{"compound": "bare monoclinic HfO2(-111)", "system": "N atom (bonded to 2 C, and to Hf of the surface) of intact adsorbed pyridine, coverage 0.76 per nm²", "method": "r2SCAN+rVV10", "bond length N-C [Å]": 1.34, "bond length N-Hf (to the surface) [Å]": 2.37, "height above the adsorbate-free surface's top heavy atom [Å]": 1.0}